According to DFT-PBEsol, Au2SnSb (space group R-3m) has an elastic tensor component C13 of 85.88 GPa, an elastic tensor component C33 of 96.45 GPa, an elastic tensor component C44 of 40.64 GPa, a ν (Hill average) of 0.413, a speed of sound (longitudinal, polycrystalline) of 3.110 km/s and a transverse sound velocity vt of the polycrystalline aggregate of 1.195 km/s.

At the DFT-PBEsol level, Ag2 Sc1 Sn1 (space group P4/mmm) shows an elastic tensor component C13 of 73.17 GPa, an elastic tensor component C33 of 123.3 GPa, an elastic tensor component C44 of 40.79 GPa, a direction-averaged Drude plasma frequency of 5.082 eV, an intraband plasma energy for polarisation parallel to the basal plane of 4.869 eV and a c-axis Drude plasma frequency of 5.485 eV.

According to HISS, Be4 Cd1 Te5 (space group I-4m2) has an elastic tensor component C13 of 40.92 GPa, an elastic tensor component C33 of 99.52 GPa, an elastic tensor component C44 of 41.69 GPa, a ν (Hill average) of 0.247, a speed of sound (longitudinal, polycrystalline) of 4.446 km/s and a transverse sound velocity vt of the polycrystalline aggregate of 2.577 km/s.

At the DFT-HSE06 level, Cu1 Hf2 In1 (space group P4/mmm) shows an elastic tensor component C13 of 108.9 GPa, an elastic tensor component C33 of 131.6 GPa, an elastic tensor component C44 of 52.87 GPa, a ν (Hill average) of 0.362, a speed of sound (longitudinal, polycrystalline) of 3.740 km/s and a transverse sound velocity vt of the polycrystalline aggregate of 1.738 km/s.

At the DFT-PBEsol level, La1 N1 S1 Sr1 (space group R3m) shows an elastic tensor component C13 of 50.95 GPa, an elastic tensor component C33 of 141.5 GPa, an elastic tensor component C44 of 46.12 GPa, a ν (Hill average) of 0.284, a speed of sound (longitudinal, polycrystalline) of 5.162 km/s and a transverse sound velocity vt of the polycrystalline aggregate of 2.836 km/s.

According to DFT-PBEsol, MgBeZn4Te6 (space group P3m1) has an elastic tensor component C13 of 28.48 GPa, an elastic tensor component C33 of 93.36 GPa, an elastic tensor component C44 of 18.11 GPa, a ν (Hill average) of 0.303, a speed of sound (longitudinal, polycrystalline) of 3.839 km/s and a transverse sound velocity vt of the polycrystalline aggregate of 2.040 km/s.

According to BEEF-vdW, Ba1 Ca1 O1 Te1 (space group P6₃mc) has an elastic tensor component C13 of 26.45 GPa, an elastic tensor component C33 of 53.61 GPa, an elastic tensor component C44 of 20.36 GPa, a ν (Hill average) of 0.315, a speed of sound (longitudinal, polycrystalline) of 3.578 km/s and a transverse sound velocity vt of the polycrystalline aggregate of 1.861 km/s.

At the DFT-PBEsol level, MgScPt (space group I4mm) shows an elastic tensor component C13 of 69.02 GPa, an elastic tensor component C33 of 88.03 GPa, an elastic tensor component C44 of 49.68 GPa, a direction-averaged Drude plasma frequency of 3.762 eV, an intraband plasma energy for polarisation parallel to the basal plane of 4.209 eV and a c-axis Drude plasma frequency of 2.650 eV.

According to SOGGA11, TiSi2C3 (space group P63mc) has an elastic tensor component C13 of 90.21 GPa, an elastic tensor component C33 of 424.5 GPa, an elastic tensor component C44 of 6.59 GPa, a ν (Hill average) of 0.378, a speed of sound (longitudinal, polycrystalline) of 8.883 km/s and a transverse sound velocity vt of the polycrystalline aggregate of 3.930 km/s.

According to DFT-PBEsol, Ba2 Lu2 O5 (space group P4/mmm) has an elastic tensor component C13 of 62.95 GPa, an elastic tensor component C33 of 131.6 GPa, an elastic tensor component C44 of 40.05 GPa and a ν (Hill average) of 0.387.

According to DFT-PBEsol, Mg1 Pb3 Se2 Te2 (space group R3m) has an elastic tensor component C13 of 39.06 GPa, an elastic tensor component C33 of 72.79 GPa, an elastic tensor component C44 of 37.16 GPa, a ν (Hill average) of 0.284, a speed of sound (longitudinal, polycrystalline) of 3.326 km/s and a transverse sound velocity vt of the polycrystalline aggregate of 1.826 km/s.

According to DFT-PBEsol, CoAl3 (space group P4/mmm) has an elastic tensor component C13 of 66.10 GPa, an elastic tensor component C33 of 157.9 GPa, an elastic tensor component C44 of 10.30 GPa, a direction-averaged Drude plasma frequency of 6.224 eV, an intraband plasma energy for polarisation parallel to the basal plane of 6.245 eV and a c-axis Drude plasma frequency of 6.183 eV.